| compound | symmetry | functional | remark | highest optical phonon frequency at Γ [cm-1] |
|---|---|---|---|---|
| KTiTe2 | R3m | DFT-PBEsol | without LO-TO splitting | 251 |
| W3Co4Ag | P3m1 | PET-OMat-S (machine-learned potential) | without LO-TO splitting | 254 |
| Pt5Cu | P-6m2, #187 | PET-OMat-S (machine-learned potential) | without LO-TO splitting | 225 |
| V2InN | R3m, #160 | PET-OMAD-S (machine-learned potential) | without LO-TO splitting | 617 |
| RhCo2Ni | Pmm2, #25 | MACE-MPA-0 (machine-learned potential) | without LO-TO splitting | 252 |
| AlCo3Ag | R3m, #160 | MACE-MPA-0 (machine-learned potential) | without LO-TO splitting | 290 |
| HfZr4In | P4/mmm | DFT-PBEsol | without LO-TO splitting | 177 |
| Ta2Pt3 | Immm, #71 | PET-MAD-S 1.6 (machine-learned potential) | without LO-TO splitting | 173 |